Simulation summary

DFT (r2SCAN) run on zincblende Ge0.5Si0.5 (space group F-43m, cubic), Cu interstitial (Cu_i) finished: volume change on inserting one Cu atom = 5.9 Å^3, change in total magnetization of the cell upon insertion of one Cu atom = 0.00 μ_B
DFT (r2SCAN) run on magnesium heptaboride (space group Imma, orthorhombic), Cu interstitial (Cu_i) finished: volume change on inserting one Cu atom = 9.1 Å^3, change in total magnetization of the cell upon insertion of one Cu atom = 0.00 μ_B